{"compound": "SrSb", "space_group": "P6_3/mmc, No. 194", "method": "r2SCAN", "atomic volume [Å^3/atom]": 37}
{"compound": "Li3CoFeO5", "space_group": "P2_1, No. 4", "method": "r2SCAN+U", "largest atomic magnetic moment [μB]": 3.69, "saturation magnetisation μ_0M_s [T]": 0.00, "energy by which FM order is favored over the best competing order [meV per magnetic atom]": -224}
{"compound": "RbNaCrO4", "space_group": "P63", "method": "r2SCAN+rVV10", "enthalpy of formation [eV/atom]": -2.1}
{"compound": "YAgSe2", "space_group": "R-3m", "method": "HSEsol", "atomic volume [Å^3/atom]": 23}